First-principles data

CsK2Sb (Fm-3m), hole trapped by its own lattice distortion
functional: r²SCAN+rVV10
remark: no self-trapped carrier was found
trapping energy: 0.00 eV

O5SSn2 (P-421c), hole trapped by its own lattice distortion
functional: r²SCAN
trapping energy: 1.01 eV
level above valence band: 2.31 eV
distortion energy: 1.30 eV
hopping barrier: 0.49 eV